Relaxed structures from a DFT study of In on P's site near the interface of pseudomorphic In0.5Ga0.5As on InP(001)

They can include metastable forms and reference structures, such as a clean host or a free molecule. Learned potentials proposed many of the starting structures, and made any amorphous part.

A periodic cell (As56Ga24In73P39, charge -2), relaxed in r2SCAN:
192
Lattice="11.8138 0 0 0 11.8138 0 0 0 35.5036" pbc="T T T"
As 4.372 1.569 0.78
As 10.28 1.573 0.781
As 1.534 4.335 0.775
As 7.441 4.335 0.792
As 4.375 7.478 0.782
As 10.282 7.479 0.78
As 1.534 10.242 0.803
As 7.441 10.242 0.775
In 11.81 0.005 2.215
Ga 2.954 2.954 2.244
In 0.002 5.906 2.205
In 5.906 5.908 2.212
Ga 8.861 8.861 2.244
In 5.908 11.812 2.205
Ga 8.863 2.952 2.251
Ga 2.959 8.857 2.254
As 1.604 1.46 3.695
As 7.51 1.456 3.693
As 4.305 4.447 3.693
As 10.215 4.449 3.694
As 1.604 7.361 3.695
As 7.511 7.366 3.693
As 4.309 10.355 3.696
As 10.211 10.354 3.695
In 0.002 2.953 5.139
In 5.909 2.952 5.137
In 0.002 8.859 5.137
In 5.91 8.859 5.14
Ga 2.956 0 5.167
Ga 2.955 5.905 5.167
Ga 8.863 5.907 5.166
Ga 8.861 11.812 5.167
As 4.321 1.477 6.616
As 10.227 1.476 6.615
As 1.591 4.428 6.615
As 7.497 4.428 6.615
As 4.321 7.382 6.615
As 10.227 7.384 6.615
As 1.59 10.335 6.615
As 7.498 10.335 6.615
Ga 2.955 2.954 8.069
Ga 8.863 2.952 8.071
In 0.002 5.905 8.088
In 5.908 5.905 8.091
Ga 2.956 8.859 8.071
Ga 8.861 8.86 8.07
In 0.001 11.812 8.091
In 5.91 11.812 8.088
As 1.598 1.488 9.536
As 7.506 1.484 9.538
As 4.311 4.42 9.539
As 10.221 4.419 9.537
As 1.599 7.389 9.537
As 7.505 7.394 9.537
As 4.316 10.327 9.536
As 10.216 10.327 9.537
Ga 2.958 0.002 10.987
In 0.003 2.953 11.021
In 5.907 2.95 11.016
Ga 2.954 5.906 10.999
Ga 8.863 5.907 10.991
In 5.909 8.86 11.021
In 11.811 8.855 11.013
Ga 8.861 11.812 10.998
As 1.59 10.357 12.44
As 4.32 1.455 12.461
As 10.227 1.456 12.462
As 1.59 4.448 12.467
As 7.497 4.449 12.45
As 4.318 7.366 12.462
As 10.226 7.361 12.461
As 7.497 10.355 12.468
Ga 2.956 2.95 13.905
Ga 8.858 2.958 13.893
Ga 2.946 8.87 13.889
Ga 8.864 8.857 13.905
In 5.905 0 13.977
In 0 5.907 13.977
In 5.912 5.904 13.962
In 0.01 11.806 13.958
As 1.606 1.498 15.381
As 7.511 1.521 15.379
As 4.312 4.395 15.38
As 10.206 4.391 15.383
As 1.598 7.439 15.377
As 7.507 7.416 15.383
As 4.289 10.303 15.381
As 10.23 10.296 15.378
Ga 8.876 0.004 16.797
Ga 2.957 5.923 16.797
Ga 8.858 5.905 16.825
Ga 2.949 11.81 16.84
In 11.806 2.932 16.887
In 5.907 2.953 16.908
In 0.004 8.864 16.924
In 5.886 8.852 16.887
As 1.54 4.537 18.234
As 7.447 10.445 18.234
As 4.364 1.377 18.31
As 10.271 1.363 18.305
As 7.45 4.533 18.313
As 4.355 7.279 18.303
As 10.263 7.276 18.307
As 1.544 10.44 18.334
In 2.94 2.997 19.838
In 8.817 8.872 19.838
In 8.864 2.946 19.883
In 0.008 5.867 19.892
In 5.9 5.91 19.934
In 2.956 8.851 19.913
In 5.947 11.804 19.892
In 11.806 0.001 19.964
P 1.475 1.567 21.319
P 1.45 7.349 21.331
P 4.498 10.323 21.323
P 10.28 10.296 21.328
P 7.373 1.501 21.369
P 4.433 4.404 21.368
P 10.341 4.407 21.368
P 7.376 7.408 21.366
In 2.983 0.039 22.776
In 2.952 5.915 22.85
In 8.843 5.894 22.848
In 11.771 8.826 22.84
In 8.866 0.002 22.851
In 11.806 2.945 22.891
In 5.916 2.967 22.894
In 5.895 8.856 22.89
P 4.452 1.5 24.325
P 1.479 4.437 24.345
P 7.387 4.438 24.34
P 10.291 7.339 24.329
P 7.385 10.345 24.345
P 10.27 1.526 24.357
P 4.481 7.315 24.354
In 1.486 10.354 24.368
In 2.947 2.934 25.821
In 8.832 2.98 25.837
In 0.001 5.926 25.823
In 5.931 5.88 25.838
In 8.876 8.865 25.822
In 5.884 11.811 25.822
In 11.754 0.062 25.874
In 3.014 8.803 25.867
P 7.371 1.473 27.318
P 4.424 4.423 27.318
P 10.34 4.439 27.319
P 7.387 7.389 27.319
P 1.451 1.539 27.367
P 1.495 7.329 27.361
P 4.488 10.316 27.366
P 10.278 10.361 27.363
In 2.95 0.001 28.748
In -0.001 8.864 28.747
In 5.896 2.946 28.782
In 0.007 3.001 28.826
In 2.942 5.866 28.823
In 8.866 5.917 28.783
In 5.95 8.871 28.825
In 8.814 11.806 28.824
P 4.415 1.478 30.276
P 10.322 1.494 30.274
P 7.388 4.423 30.266
P 4.431 7.385 30.273
P 10.338 7.402 30.275
P 1.48 10.33 30.253
P 1.482 4.426 30.351
P 7.389 10.33 30.351
In -0.001 0.001 31.699
In 5.884 0.007 31.741
In 5.908 5.905 31.717
In 11.807 5.931 31.742
In 2.951 8.862 31.739
In 2.958 2.933 31.783
In 8.856 2.958 31.758
In 8.882 8.856 31.784
P 1.464 1.437 33.238
P 7.374 1.459 33.234
P 4.443 4.452 33.235
P 10.337 4.458 33.234
P 1.476 7.378 33.238
P 7.38 7.353 33.234
P 4.419 10.356 33.238
P 10.361 10.368 33.239
In 8.862 0.003 34.718
In 5.91 2.957 34.678
In 11.811 2.953 34.664
In 2.956 5.91 34.718
In 8.857 5.904 34.731
In 0.01 8.87 34.683
In 5.905 8.859 34.664
In 2.944 11.805 34.735

A periodic cell (As56Ga24In73P39, charge -1, net moment 1 μB), relaxed in r2SCAN:
192
Lattice="11.8138 0 0 0 11.8138 0 0 0 35.5036" pbc="T T T"
As 4.373 1.569 0.783
As 10.281 1.57 0.786
As 1.534 4.335 0.779
As 7.44 4.335 0.794
As 4.374 7.478 0.786
As 10.282 7.477 0.783
As 1.533 10.241 0.801
As 7.44 10.242 0.779
In 11.812 0.002 2.222
In 0.001 5.905 2.213
In 5.906 5.908 2.219
In 5.908 11.812 2.213
Ga 2.954 2.953 2.25
Ga 8.862 2.951 2.257
Ga 2.956 8.857 2.26
Ga 8.861 8.86 2.25
As 1.604 1.46 3.697
As 7.509 1.457 3.696
As 4.303 4.447 3.696
As 10.213 4.448 3.697
As 1.602 7.363 3.697
As 7.51 7.366 3.696
As 4.307 10.355 3.698
As 10.21 10.354 3.697
In 0.001 2.954 5.143
In 5.907 2.953 5.141
In 0 8.86 5.142
In 5.908 8.86 5.143
Ga 2.954 0.001 5.171
Ga 8.86 -0.001 5.17
Ga 2.953 5.905 5.171
Ga 8.861 5.907 5.17
As 4.319 1.479 6.618
As 10.225 1.477 6.617
As 1.589 4.43 6.617
As 7.495 4.43 6.617
As 4.318 7.384 6.617
As 10.225 7.385 6.618
As 1.588 10.337 6.617
As 7.496 10.336 6.617
In 0 0 8.092
In 5.908 0.001 8.089
Ga 2.953 2.955 8.071
Ga 8.861 2.953 8.072
In 0 5.907 8.09
In 5.907 5.907 8.091
Ga 2.954 8.86 8.072
Ga 8.859 8.861 8.072
As 1.596 1.489 9.537
As 7.504 1.485 9.54
As 4.309 4.423 9.54
As 10.218 4.421 9.539
As 1.597 7.391 9.538
As 7.502 7.395 9.539
As 4.313 10.329 9.537
As 10.214 10.329 9.539
Ga 2.956 0.004 10.988
Ga 8.86 0 10.998
In 0.001 2.955 11.018
In 5.905 2.953 11.013
Ga 2.952 5.908 10.998
Ga 8.861 5.909 10.991
In 5.907 8.862 11.018
In 11.809 8.857 11.011
As 1.587 10.358 12.443
As 4.318 1.459 12.461
As 10.226 1.459 12.463
As 1.588 4.449 12.468
As 7.495 4.45 12.453
As 4.315 7.37 12.463
As 10.223 7.364 12.462
As 7.495 10.356 12.468
Ga 2.955 2.953 13.901
Ga 8.857 2.958 13.89
Ga 2.944 8.872 13.887
Ga 8.861 8.858 13.901
In 5.904 0.003 13.97
In 5.909 5.907 13.957
In 11.811 5.909 13.971
In 0.008 11.809 13.956
As 1.606 1.501 15.382
As 7.511 1.52 15.38
As 4.309 4.399 15.381
As 10.205 4.393 15.383
As 1.595 7.438 15.378
As 7.505 7.416 15.384
As 4.288 10.308 15.38
As 10.226 10.297 15.379
Ga 2.951 0.001 16.834
Ga 8.875 0.004 16.793
Ga 2.954 5.926 16.793
Ga 8.855 5.904 16.818
In 11.806 2.935 16.879
In 5.908 2.957 16.897
In 5.884 8.855 16.878
In 11.812 8.862 16.916
As 1.537 4.541 18.238
As 7.443 10.445 18.237
As 4.368 1.385 18.309
As 10.271 1.366 18.301
As 7.448 4.533 18.314
As 4.354 7.284 18.302
As 10.257 7.274 18.306
As 1.542 10.441 18.325
In 2.949 3.008 19.828
In 8.805 8.863 19.828
In 5.951 0.003 19.884
In 11.809 0.001 19.945
In 8.865 2.945 19.87
In 5.896 5.914 19.923
In 11.811 5.865 19.887
In 2.952 8.857 19.896
P 1.482 1.569 21.306
P 1.444 7.356 21.325
P 4.495 10.33 21.315
P 10.277 10.293 21.312
P 7.384 1.503 21.376
P 4.432 4.419 21.377
P 10.34 4.396 21.374
P 7.363 7.408 21.374
In 3.009 0.071 22.749
In 2.939 5.926 22.843
In 8.834 5.884 22.835
In 11.733 8.803 22.813
In 8.87 11.8 22.838
In 0.011 2.942 22.879
In 5.924 2.976 22.881
In 5.888 8.87 22.883
P 4.464 1.508 24.319
P 1.481 4.438 24.343
P 10.281 7.326 24.323
In 1.488 10.349 24.302
P 7.387 10.343 24.343
P 10.34 1.458 24.357
P 7.388 4.437 24.351
P 4.41 7.388 24.367
In 5.896 0.007 25.809
In 2.963 2.945 25.806
In 8.861 2.951 25.827
In 5.903 5.908 25.828
In 11.805 5.914 25.811
In 8.864 8.848 25.808
In 11.766 0.044 26.002
In 2.985 8.832 26.003
P 7.382 1.47 27.311
P 4.428 4.426 27.312
P 10.343 4.428 27.312
P 7.383 7.384 27.314
P 1.492 1.539 27.377
P 1.463 7.314 27.381
P 4.503 10.349 27.385
P 10.274 10.317 27.376
In 2.967 0.008 28.8
In 0.001 2.994 28.831
In 5.908 2.951 28.78
In 2.954 5.86 28.833
In 8.861 5.904 28.782
In 11.805 8.845 28.798
In 5.954 8.858 28.835
In 8.818 11.811 28.831
P 4.434 1.492 30.288
P 10.327 1.487 30.275
P 1.483 4.418 30.341
P 7.39 4.42 30.268
P 4.431 7.384 30.276
P 10.323 7.381 30.287
P 1.483 10.327 30.265
P 7.394 10.326 30.341
In 5.911 5.902 31.727
In 0.001 11.812 31.718
In 5.895 0.005 31.751
In 2.962 2.937 31.796
In 8.858 2.954 31.767
In 11.808 5.918 31.752
In 2.954 8.858 31.758
In 8.877 8.851 31.797
P 1.467 1.438 33.239
P 7.38 1.457 33.238
P 4.444 4.454 33.239
P 10.338 4.451 33.238
P 1.475 7.37 33.238
P 7.377 7.351 33.239
P 4.425 10.356 33.238
P 10.358 10.363 33.24
In 8.864 0 34.731
In -0.001 2.949 34.677
In 5.911 2.955 34.686
In 2.956 5.908 34.731
In 8.858 5.901 34.74
In 0.009 8.865 34.689
In 5.905 8.857 34.676
In 2.947 11.804 34.742

A periodic cell (As56Ga24In73P39), relaxed in r2SCAN:
192
Lattice="11.8138 0 0 0 11.8138 0 0 0 35.5036" pbc="T T T"
As 4.375 1.567 0.785
As 10.284 1.567 0.791
As 1.534 4.334 0.783
As 7.441 4.333 0.796
As 4.374 7.477 0.79
As 10.283 7.474 0.785
As 1.534 10.24 0.8
As 7.441 10.241 0.783
In 0.002 5.904 2.22
In 5.907 5.906 2.225
In 0 11.812 2.228
In 5.909 11.811 2.22
Ga 8.863 2.95 2.262
Ga 2.955 2.952 2.256
Ga 2.956 8.857 2.265
Ga 8.861 8.858 2.255
As 1.605 1.459 3.698
As 7.51 1.456 3.698
As 4.304 4.446 3.697
As 10.213 4.447 3.699
As 1.602 7.363 3.699
As 7.511 7.366 3.697
As 4.307 10.355 3.7
As 10.21 10.351 3.698
In 0.002 2.953 5.146
In 5.908 2.953 5.144
In 0 8.859 5.146
In 5.908 8.859 5.146
Ga 2.955 0 5.174
Ga 2.954 5.905 5.173
Ga 8.861 5.906 5.173
Ga 8.861 11.812 5.173
As 4.319 1.478 6.619
As 10.225 1.477 6.617
As 1.589 4.43 6.617
As 7.495 4.429 6.618
As 4.318 7.384 6.617
As 10.225 7.384 6.619
As 1.588 10.337 6.618
As 7.496 10.336 6.617
In 0 0 8.091
In 5.909 0.001 8.089
Ga 2.953 2.956 8.071
Ga 8.861 2.953 8.071
In 0 5.906 8.089
In 5.906 5.907 8.09
Ga 2.954 8.861 8.071
Ga 8.859 8.861 8.071
As 1.596 1.489 9.537
As 7.504 1.485 9.539
As 4.308 4.424 9.539
As 10.218 4.422 9.538
As 1.596 7.392 9.538
As 7.502 7.395 9.539
As 4.312 10.33 9.536
As 10.214 10.33 9.538
Ga 2.956 0.005 10.985
Ga 8.86 0.001 10.994
In 0 2.955 11.014
In 5.905 2.954 11.008
Ga 2.951 5.909 10.994
Ga 8.86 5.909 10.988
In 5.906 8.863 11.013
In 11.809 8.859 11.007
As 1.586 10.359 12.442
As 4.317 1.462 12.459
As 10.226 1.46 12.461
As 1.587 4.45 12.465
As 7.494 4.45 12.452
As 4.313 7.373 12.461
As 10.222 7.366 12.46
As 7.494 10.356 12.465
Ga 2.955 2.956 13.894
Ga 8.857 2.959 13.883
In 5.907 5.91 13.949
Ga 2.941 8.873 13.882
Ga 8.859 8.859 13.894
In 5.905 0.005 13.961
In 11.81 5.91 13.961
In 0.008 11.811 13.95
As 1.606 1.506 15.38
As 7.511 1.52 15.377
As 4.307 4.404 15.379
As 10.203 4.396 15.38
As 1.593 7.437 15.376
As 7.503 7.417 15.382
As 4.286 10.314 15.375
As 10.225 10.299 15.374
Ga 2.953 0.008 16.825
Ga 8.876 0.004 16.782
Ga 2.951 5.928 16.787
Ga 8.852 5.903 16.808
In 11.806 2.942 16.87
In 5.91 2.962 16.883
In 5.878 8.858 16.863
In 11.807 8.86 16.905
As 1.534 4.546 18.245
As 7.439 10.447 18.229
As 4.371 1.395 18.305
As 10.273 1.369 18.295
As 7.446 4.534 18.313
As 4.351 7.287 18.299
As 10.253 7.27 18.303
As 1.541 10.442 18.312
In 2.957 3.016 19.82
In 8.787 8.851 19.807
In 5.963 0.019 19.868
In 11.812 0.002 19.924
In 8.869 2.947 19.857
In 5.891 5.916 19.911
In 11.804 5.869 19.886
In 2.947 8.865 19.876
P 1.493 1.561 21.298
P 1.432 7.376 21.326
P 4.505 10.334 21.293
P 10.261 10.296 21.281
P 7.394 1.511 21.38
P 4.428 4.435 21.384
P 10.342 4.385 21.38
P 7.352 7.404 21.379
In 3.057 0.091 22.721
In 2.922 5.941 22.834
In 8.825 5.872 22.822
In 11.67 8.797 22.787
In 8.87 11.787 22.822
In 0.033 2.935 22.867
In 5.93 2.989 22.869
In 5.882 8.883 22.871
In 1.492 10.342 24.217
P 4.478 1.518 24.313
P 1.483 4.441 24.338
P 10.268 7.314 24.319
P 7.387 10.344 24.337
P 10.415 1.382 24.353
P 7.388 4.437 24.361
P 4.338 7.466 24.372
In 5.911 0.018 25.798
In 8.891 2.927 25.822
In 2.972 2.953 25.789
In 5.872 5.934 25.823
In 11.802 5.91 25.799
In 8.844 8.831 25.794
In 11.749 0.018 26.122
In 2.971 8.881 26.117
P 7.394 1.47 27.304
P 4.424 4.428 27.304
P 10.352 4.421 27.302
P 7.373 7.378 27.31
P 1.522 1.527 27.373
P 1.442 7.315 27.386
P 10.255 10.27 27.397
P 4.527 10.385 27.408
In 2.981 0.017 28.845
In 8.814 0.003 28.845
In -0.001 2.986 28.832
In 5.917 2.958 28.777
In 2.961 5.86 28.838
In 8.857 5.891 28.78
In 11.8 8.826 28.845
In 5.959 8.846 28.85
P 4.45 1.507 30.297
P 10.333 1.482 30.275
P 1.486 4.412 30.327
P 7.392 4.417 30.267
P 4.429 7.382 30.279
P 10.31 7.361 30.298
P 1.485 10.325 30.273
P 7.396 10.323 30.341
In 5.913 5.899 31.736
In 0.003 11.81 31.735
In 5.901 0.005 31.765
In 2.966 2.943 31.808
In 8.86 2.952 31.776
In 11.808 5.904 31.761
In 8.875 8.845 31.812
In 2.956 8.855 31.776
P 1.472 1.44 33.239
P 7.385 1.456 33.241
P 10.338 4.443 33.242
P 4.446 4.456 33.243
P 7.375 7.348 33.243
P 1.474 7.362 33.237
P 4.428 10.355 33.239
P 10.357 10.359 33.242
In 0.001 2.945 34.688
In 5.913 2.953 34.694
In 2.957 5.908 34.742
In 8.859 5.898 34.748
In 0.01 8.86 34.696
In 5.905 8.856 34.687
In 8.867 11.811 34.742
In 2.95 11.804 34.75

A periodic cell (As56Ga24In73P39, charge +1, net moment 1 μB), relaxed in r2SCAN:
192
Lattice="11.8138 0 0 0 11.8138 0 0 0 35.5036" pbc="T T T"
As 4.372 1.557 0.783
As 10.277 1.556 0.785
As 1.53 4.324 0.782
As 7.436 4.322 0.789
As 4.37 7.463 0.784
As 10.279 7.463 0.783
As 1.527 10.225 0.792
As 7.436 10.231 0.782
In 0.001 5.897 2.223
In 5.906 5.899 2.224
In 5.907 11.805 2.223
In 11.812 11.804 2.225
Ga 2.954 2.944 2.257
Ga 8.861 2.943 2.26
Ga 2.953 8.848 2.262
Ga 8.86 8.851 2.256
As 1.602 1.453 3.696
As 7.508 1.452 3.698
As 4.303 4.441 3.696
As 10.211 4.441 3.696
As 1.601 7.358 3.699
As 7.509 7.36 3.696
As 4.304 10.348 3.696
As 10.209 10.347 3.697
In 0.002 2.951 5.145
In 5.909 2.951 5.145
In 0.002 8.858 5.146
In 5.909 8.858 5.145
Ga 2.955 5.903 5.173
Ga 8.862 5.904 5.172
Ga 2.955 11.811 5.172
Ga 8.862 11.81 5.173
As 4.319 1.478 6.618
As 10.226 1.477 6.618
As 1.589 4.43 6.619
As 7.496 4.43 6.619
As 4.318 7.385 6.618
As 10.225 7.385 6.618
As 1.589 10.337 6.618
As 7.496 10.336 6.618
In 0.004 0.005 8.09
In 5.911 0.005 8.088
Ga 2.957 2.959 8.07
Ga 8.864 2.957 8.071
In 0.004 5.912 8.089
In 5.91 5.911 8.089
Ga 2.956 8.865 8.072
Ga 8.863 8.864 8.071
As 1.599 1.494 9.539
As 7.506 1.491 9.542
As 4.311 4.43 9.541
As 10.22 4.429 9.54
As 1.598 7.399 9.542
As 7.505 7.399 9.54
As 4.314 10.338 9.539
As 10.218 10.336 9.541
Ga 2.96 0.015 10.987
Ga 8.865 0.01 10.993
In 0.006 2.965 11.01
In 5.911 2.965 11.01
Ga 2.957 5.918 10.993
Ga 8.865 5.918 10.989
In 0.002 8.871 11.01
In 5.912 8.873 11.01
As 4.322 1.476 12.466
As 10.23 1.475 12.464
As 1.592 4.461 12.466
As 7.499 4.461 12.46
As 4.321 7.384 12.463
As 10.227 7.379 12.464
As 1.593 10.373 12.455
As 7.499 10.366 12.466
Ga 2.96 2.974 13.895
Ga 8.866 2.972 13.886
Ga 2.955 8.886 13.883
Ga 8.866 8.875 13.893
In 0.012 0.019 13.952
In 5.914 0.018 13.956
In 0.004 5.924 13.957
In 5.914 5.926 13.951
As 1.609 1.532 15.391
As 7.519 1.532 15.382
As 4.31 4.424 15.387
As 10.212 4.415 15.388
As 7.512 7.433 15.39
As 1.602 7.452 15.376
As 4.303 10.328 15.384
As 10.228 10.319 15.379
Ga 2.962 0.026 16.813
Ga 8.884 0.021 16.788
Ga 8.862 5.923 16.811
Ga 2.958 5.953 16.79
In 0.002 2.974 16.884
In 5.918 2.979 16.875
In 0.004 8.88 16.891
In 5.899 8.879 16.875
As 4.377 1.41 18.298
As 10.284 1.387 18.304
As 1.541 4.59 18.271
As 7.453 4.552 18.311
As 4.359 7.312 18.311
As 10.271 7.3 18.31
As 1.549 10.46 18.306
As 7.462 10.463 18.261
In 2.971 3.033 19.804
In 8.876 2.969 19.847
In 8.825 8.871 19.829
In 0.024 0.025 19.915
In 5.952 0.035 19.867
In 0.001 5.925 19.911
In 5.904 5.934 19.904
In 2.964 8.905 19.872
P 1.498 1.591 21.295
P 10.31 10.331 21.333
P 4.496 10.36 21.322
P 7.391 1.529 21.363
P 4.439 4.444 21.37
P 10.348 4.418 21.373
P 1.467 7.44 21.386
P 7.367 7.425 21.376
In 3.06 0.157 22.726
In 2.942 5.921 22.836
In 8.818 5.879 22.811
In 11.602 8.74 22.835
In 8.833 11.805 22.814
In 0.034 2.971 22.85
In 5.933 2.998 22.853
In 5.894 8.891 22.866
P 4.495 1.535 24.32
P 10.346 1.456 24.305
P 1.486 4.444 24.34
P 7.39 4.44 24.348
P 4.407 7.399 24.348
In 1.562 10.347 24.258
P 7.385 10.345 24.34
P 10.245 7.29 24.373
In 5.899 0.003 25.803
In 8.847 2.944 25.835
In 2.969 2.952 25.788
In 5.893 5.894 25.841
In 11.802 5.874 25.827
In 8.808 8.829 25.818
In 11.577 0.113 26.066
In 3.012 8.715 26.066
P 1.505 1.458 27.301
P 7.381 1.451 27.304
P 4.422 4.407 27.31
P 10.339 4.397 27.311
P 7.366 7.358 27.323
P 4.475 10.338 27.349
P 1.437 7.28 27.4
P 10.263 10.258 27.377
In 5.908 2.934 28.791
In 11.806 2.936 28.812
In 8.855 5.876 28.798
In 5.925 8.829 28.836
In 11.811 8.821 28.848
In 2.96 11.784 28.822
In 8.806 11.803 28.848
In 2.962 5.83 28.857
P 4.426 1.47 30.271
P 10.329 1.458 30.271
P 1.476 4.367 30.308
P 7.385 4.398 30.267
P 4.419 7.365 30.281
P 10.313 7.354 30.288
P 1.48 10.309 30.28
P 7.378 10.3 30.317
In 5.909 5.882 31.742
In 11.804 5.878 31.75
In 11.809 11.793 31.746
In 2.959 2.912 31.805
In 8.856 2.936 31.779
In 2.951 8.836 31.787
In 8.863 8.83 31.805
In 5.89 11.801 31.756
P 1.466 1.423 33.241
P 7.376 1.437 33.228
P 4.436 4.434 33.231
P 10.335 4.429 33.234
P 1.466 7.337 33.228
P 7.371 7.334 33.238
P 4.425 10.34 33.236
P 10.344 10.341 33.235
In 5.909 2.938 34.691
In 11.812 2.935 34.691
In 2.954 5.889 34.741
In 8.858 5.887 34.748
In 0.002 8.841 34.69
In 5.904 8.844 34.69
In 8.858 11.799 34.742
In 2.949 11.791 34.755

A periodic cell (As56Ga24In73P39, charge +2), relaxed in r2SCAN:
192
Lattice="11.8138 0 0 0 11.8138 0 0 0 35.5036" pbc="T T T"
As 4.365 1.561 0.782
As 10.269 1.559 0.782
As 1.522 4.327 0.783
As 7.428 4.327 0.786
As 4.362 7.466 0.782
As 10.271 7.467 0.782
As 1.517 10.23 0.787
As 7.429 10.235 0.783
In 5.9 5.903 2.225
In 11.808 5.902 2.224
In 5.902 11.81 2.225
In 11.805 11.809 2.225
Ga 2.948 2.948 2.258
Ga 8.854 2.946 2.259
Ga 2.945 8.852 2.258
Ga 8.854 8.855 2.258
As 1.598 1.456 3.696
As 7.505 1.456 3.698
As 4.299 4.444 3.696
As 10.206 4.443 3.695
As 1.597 7.362 3.698
As 7.505 7.364 3.696
As 4.298 10.35 3.694
As 10.205 10.35 3.696
In -0.001 2.956 5.146
In 5.906 2.956 5.145
In 0 8.863 5.146
In 5.905 8.863 5.145
Ga 2.952 0 5.172
Ga 8.86 0 5.173
Ga 2.952 5.907 5.173
Ga 8.859 5.907 5.172
As 4.319 1.48 6.617
As 10.227 1.479 6.619
As 1.59 4.433 6.62
As 7.497 4.431 6.619
As 4.319 7.387 6.618
As 10.226 7.387 6.618
As 1.59 10.338 6.619
As 7.497 10.338 6.619
In 0.006 0.007 8.09
In 5.912 0.009 8.087
Ga 2.959 2.96 8.07
Ga 8.866 2.959 8.071
In 0.005 5.916 8.089
In 5.912 5.915 8.088
Ga 2.959 8.867 8.072
Ga 8.865 8.865 8.071
As 1.605 1.493 9.541
As 7.511 1.492 9.543
As 4.317 4.43 9.542
As 10.225 4.43 9.54
As 1.605 7.4 9.544
As 7.511 7.398 9.542
As 4.319 10.338 9.54
As 10.224 10.337 9.543
Ga 2.966 0.013 10.988
Ga 8.87 0.01 10.992
In 0.012 2.966 11.007
In 5.917 2.965 11.01
Ga 2.963 5.917 10.992
Ga 8.871 5.917 10.989
In 0.009 8.872 11.012
In 5.918 8.873 11.007
As 4.33 1.475 12.469
As 10.239 1.475 12.463
As 1.6 4.458 12.466
As 7.509 4.458 12.465
As 4.331 7.382 12.464
As 10.235 7.378 12.466
As 1.607 10.37 12.463
As 7.508 10.363 12.466
In 0.019 0.019 13.948
Ga 2.967 2.972 13.893
Ga 8.876 2.968 13.889
Ga 2.969 8.879 13.887
Ga 8.874 8.873 13.892
In 5.923 0.015 13.954
In 0.013 5.921 13.954
In 5.923 5.924 13.95
As 1.619 1.529 15.392
As 7.532 1.524 15.387
As 4.319 4.423 15.389
As 10.224 4.412 15.393
As 1.613 7.444 15.379
As 7.523 7.43 15.394
As 4.322 10.322 15.391
As 10.237 10.316 15.379
Ga 2.974 0.021 16.807
Ga 8.896 0.013 16.793
Ga 2.968 5.948 16.793
Ga 8.871 5.918 16.811
In 0.012 2.969 16.885
In 5.928 2.974 16.869
In 0.014 8.877 16.883
In 5.92 8.874 16.884
As 4.388 1.402 18.294
As 10.298 1.378 18.312
As 7.463 4.547 18.309
As 1.553 4.581 18.282
As 4.365 7.315 18.315
As 10.285 7.3 18.311
As 1.558 10.456 18.301
As 7.49 10.454 18.286
In 2.983 3.015 19.806
In 8.884 2.962 19.84
In 0.044 0.017 19.918
In 5.958 0.031 19.865
In 0.005 5.92 19.907
In 5.914 5.933 19.893
In 2.968 8.91 19.87
In 8.867 8.868 19.854
P 1.509 1.576 21.315
P 4.495 10.363 21.331
P 7.403 1.52 21.358
P 4.452 4.435 21.358
P 10.354 4.413 21.368
P 1.475 7.442 21.395
P 7.379 7.423 21.37
P 10.371 10.324 21.388
In 3.113 0.188 22.754
In 0.036 2.971 22.848
In 5.952 3.002 22.838
In 2.944 5.896 22.817
In 8.813 5.864 22.797
In 8.842 11.803 22.814
In 11.602 8.659 22.89
In 5.913 8.897 22.852
In 1.553 10.38 24.242
P 10.329 1.477 24.299
P 4.521 1.566 24.335
P 1.485 4.442 24.338
P 7.389 4.441 24.343
P 4.429 7.375 24.31
P 7.39 10.347 24.337
P 10.212 7.255 24.401
In 5.905 0.005 25.797
In 8.831 2.948 25.843
In 2.964 2.958 25.794
In 11.788 5.844 25.833
In 5.9 5.881 25.846
In 8.796 8.832 25.827
In 11.546 0.143 26.06
In 3.063 8.606 26.053
P 1.494 1.46 27.291
P 7.369 1.453 27.308
P 4.413 4.415 27.312
P 10.32 4.393 27.322
P 7.349 7.364 27.323
P 4.419 10.344 27.294
P 1.412 7.288 27.383
P 10.26 10.267 27.368
In 5.896 2.937 28.797
In 11.79 2.933 28.817
In 8.84 5.883 28.807
In 5.89 8.833 28.818
In 2.935 11.786 28.822
In 2.954 5.836 28.858
In 11.8 8.837 28.852
In 8.797 11.807 28.85
P 4.411 1.469 30.261
P 10.317 1.458 30.273
P 1.462 4.374 30.297
P 7.372 4.402 30.267
P 4.401 7.375 30.277
P 10.304 7.363 30.281
P 1.47 10.313 30.284
P 7.349 10.305 30.294
In 5.897 5.888 31.743
In 2.948 2.917 31.801
In 8.845 2.94 31.783
In 11.791 5.885 31.751
In 2.939 8.842 31.797
In 8.841 8.835 31.794
In 5.876 11.806 31.755
In 11.798 11.797 31.753
P 1.456 1.43 33.238
P 7.364 1.44 33.224
P 4.424 4.438 33.224
P 10.325 4.434 33.231
P 1.455 7.34 33.227
P 7.359 7.341 33.233
P 4.416 10.346 33.235
P 10.324 10.344 33.226
In 5.898 2.944 34.69
In 11.803 2.941 34.693
In 2.944 5.892 34.743
In 8.848 5.893 34.748
In 5.895 8.85 34.693
In 11.799 8.846 34.687
In 8.847 11.803 34.743
In 2.94 11.798 34.756
